First-principles data

Ta15Sc2Nb13C15 (Cm), close pair | r²SCAN | closest separation of the Sc atom pair 3.151 Å
Rh₄ScSn₇ (Imma), intermediate pair configuration | r²SCAN | closest separation of the Sc atom pair 4.756 Å